Simulation summary

monoclinic Al4SrO7 (C2/c, monoclinic)
functional: r²SCAN
separation between the STH level and the top of the valence band: 2.42 eV
hole self-trapping energy: 0.91 eV

rhombohedral Zn3TeO6 (R-3, rhombohedral)
functional: r²SCAN
separation between the STH level and the top of the valence band: 0.86 eV
hole self-trapping energy: 0.334 eV

orthorhombic Na2Ca2C3O9 (Amm2, orthorhombic)
functional: r²SCAN
separation between the STH level and the top of the valence band: 2.49 eV
hole self-trapping energy: 0.975 eV

orthorhombic Ho3SbO7 (Cmcm, orthorhombic)
functional: r²SCAN
separation between the STH level and the top of the valence band: 1.84 eV
hole self-trapping energy: 0.62 eV

monoclinic Nb2As4O15 (P21, monoclinic)
functional: r²SCAN
separation between the STH level and the top of the valence band: 2.65 eV
hole self-trapping energy: 1.076 eV

monoclinic WMgO4
functional: r²SCAN
separation between the STH level and the top of the valence band: 1.91 eV
hole self-trapping energy: 0.71 eV
O-site self-trapped hole (STH) level above the valence band edge: 1.91 eV

orthorhombic NaGe2N3 (Cmc21, orthorhombic)
functional: r²SCAN
separation between the STH level and the top of the valence band: 1.18 eV
hole self-trapping energy: 0.43 eV

Ba2Ga6O11 (Pnnm)
functional: r²SCAN
separation between the STH level and the top of the valence band: 2.19 eV
hole self-trapping energy: 0.99 eV

monoclinic Mo2Zn3O9 (P21/m, monoclinic)
functional: r²SCAN
separation between the STH level and the top of the valence band: 0.92 eV
hole self-trapping energy: 0.363 eV

orthorhombic ZrCa2O4 (Pbam, orthorhombic)
functional: r²SCAN
separation between the STH level and the top of the valence band: 1.52 eV
hole self-trapping energy: 0.45 eV
O-site self-trapped hole (STH) level above the valence band edge: 1.52 eV

orthorhombic ZnYRbS3 (Cmcm, orthorhombic)
functional: r2SCAN+rVV10
separation between the STH level and the top of the valence band: 0.83 eV
hole self-trapping energy: 0.10 eV

rhombohedral NdLa3O6 (R-3, rhombohedral)
functional: r²SCAN
separation between the STH level and the top of the valence band: 1.30 eV
hole self-trapping energy: 0.477 eV

rhombohedral SnTi3Y4O14 (R-3m, rhombohedral)
functional: r²SCAN
separation between the STH level and the top of the valence band: 1.75 eV
hole self-trapping energy: 0.62 eV

orthorhombic SnCd2O4
functional: r2SCAN+rVV10
separation between the STH level and the top of the valence band: 0.52 eV
hole self-trapping energy: 0.14 eV

hexagonal La2O2S (P-3m1, trigonal)
functional: r²SCAN
separation between the STH level and the top of the valence band: 0.68 eV
hole self-trapping energy: 0.127 eV

C12N2F10 (C2/c)
functional: r2SCAN+rVV10
separation between the STH level and the top of the valence band: 1.41 eV
hole self-trapping energy: 0.666 eV

tetragonal Zr3SiO8 (I-42m, tetragonal)
functional: r²SCAN
separation between the STH level and the top of the valence band: 1.46 eV
hole self-trapping energy: 0.493 eV

monoclinic P4S6 (P21/m, monoclinic)
functional: r2SCAN+rVV10
separation between the STH level and the top of the valence band: 0.53 eV
hole self-trapping energy: 0.092 eV

tetragonal Ba3GeO5 (I4/mcm, tetragonal)
functional: r²SCAN
separation between the STH level and the top of the valence band: 1.36 eV
hole self-trapping energy: 0.57 eV

orthorhombic ScSbO4 (Cmmm, orthorhombic)
functional: r²SCAN
separation between the STH level and the top of the valence band: 0.87 eV
hole self-trapping energy: 0.16 eV
O-site self-trapped hole (STH) level above the valence band edge: 0.87 eV

CsBF4 (Pnma)
functional: r2SCAN+rVV10
separation between the STH level and the top of the valence band: 4.84 eV
hole self-trapping energy: 1.854 eV

rhombohedral ScHo3O6 (R-3, rhombohedral)
functional: r²SCAN
separation between the STH level and the top of the valence band: 1.41 eV
hole self-trapping energy: 0.442 eV

tetragonal Y2Ba3O6 (I4/mmm, tetragonal)
functional: r²SCAN
separation between the STH level and the top of the valence band: 1.38 eV
hole self-trapping energy: 0.438 eV

monoclinic MoZnO4 (P2/c, monoclinic)
functional: r²SCAN
separation between the STH level and the top of the valence band: 1.48 eV
hole self-trapping energy: 0.42 eV
O-site self-trapped hole (STH) level above the valence band edge: 1.48 eV

pyrochlore Sc2Ge2O7
functional: r²SCAN
separation between the STH level and the top of the valence band: 1.57 eV
hole self-trapping energy: 0.55 eV

SrZr5O11 (P21/c)
functional: r²SCAN
separation between the STH level and the top of the valence band: 2.51 eV
hole self-trapping energy: 1.032 eV

defect chalcopyrite Ga2ZnS4 (I-4, tetragonal)
functional: r²SCAN
separation between the STH level and the top of the valence band: 0.71 eV
hole self-trapping energy: 0.10 eV

C6O2F4 (P21/c)
functional: r2SCAN+rVV10
separation between the STH level and the top of the valence band: 0.68 eV
hole self-trapping energy: 0.293 eV

monoclinic K2SiS3 (C2/m, monoclinic)
functional: r²SCAN
separation between the STH level and the top of the valence band: 1.24 eV
hole self-trapping energy: 0.40 eV

rhombohedral WIn6O12 (R-3, rhombohedral)
functional: r²SCAN
separation between the STH level and the top of the valence band: 2.03 eV
hole self-trapping energy: 0.79 eV
O-site self-trapped hole (STH) level above the valence band edge: 2.03 eV

rhombohedral BaMgC2O6 (R-3c, rhombohedral)
functional: r2SCAN+rVV10
separation between the STH level and the top of the valence band: 2.04 eV
hole self-trapping energy: 0.82 eV

cubic SmNaCs2F6 (Fm-3m, cubic)
functional: r²SCAN
separation between the STH level and the top of the valence band: 4.75 eV
hole self-trapping energy: 1.83 eV
hole hopping activation energy E_a: 0.20 eV